Simulation summary

formula & space group & method & result \\
\hline
AuNb$_2$ & I4/mmm & r²SCAN & main component V$_{zz}$ of the EFG tensor at Au -21.7 ×10²¹ V/m²; electric field gradient asymmetry η at the gold nucleus 0.00 \\
ZnPtSr & Pnma & r²SCAN & main component V$_{zz}$ of the EFG tensor at Pt 15.3 ×10²¹ V/m²; electric field gradient asymmetry η at the platinum nucleus 0.47 \\
HgBeSe2 & I-42d & r²SCAN & main component V$_{zz}$ of the EFG tensor at Hg 11.3 ×10²¹ V/m²; electric field gradient asymmetry η at the mercury nucleus 0.00; magnitude of e²qQ/h at the Hg site 106 MHz; maximum mercury nuclear quadrupole resonance (NQR) frequency 52.9 MHz \\
Cu$_2$Pd$_5$V & I4/mmm & r²SCAN & main component V$_{zz}$ of the EFG tensor at V -2.35 ×10²¹ V/m²; electric field gradient asymmetry η at the vanadium nucleus 0.03; magnitude of e²qQ/h at the V site 2.96 MHz; maximum vanadium nuclear quadrupole resonance (NQR) frequency 0.634 MHz; main component V$_{zz}$ of the EFG tensor at Cu -0.32 ×10²¹ V/m²; electric field gradient asymmetry η at the copper nucleus 0.36 \\
Y3Mg3RhPtCu & P-6 & r²SCAN & main component V$_{zz}$ of the EFG tensor at Pt 18.6 ×10²¹ V/m²; electric field gradient asymmetry η at the platinum nucleus 0.00 \\
AuAgBa$_4$ & P4/mmm & r²SCAN & main component V$_{zz}$ of the EFG tensor at Ba -2.01 ×10²¹ V/m²; magnitude of e²qQ/h at the Ba site 11.5 MHz; maximum barium nuclear quadrupole resonance (NQR) frequency 5.98 MHz; main component V$_{zz}$ of the EFG tensor at Ag -0.80 ×10²¹ V/m² \\
IrFeZnO$_6$ & P-31c & r²SCAN+U & main component V$_{zz}$ of the EFG tensor at Ir -8.00 ×10²¹ V/m²; electric field gradient asymmetry η at the iridium nucleus 0.66; magnitude of e²qQ/h at the Ir site 158 MHz; maximum iridium nuclear quadrupole resonance (NQR) frequency 84.5 MHz \\
RhY$_3$N & Cmcm & r²SCAN & main component V$_{zz}$ of the EFG tensor at Rh -1.77 ×10²¹ V/m²; electric field gradient asymmetry η at the rhodium nucleus 0.24; main component V$_{zz}$ of the EFG tensor at N 0.73 ×10²¹ V/m²; electric field gradient asymmetry η at the nitrogen nucleus 0.23; magnitude of e²qQ/h at the N site 0.360 MHz; maximum nitrogen nuclear quadrupole resonance (NQR) frequency 0.290 MHz \\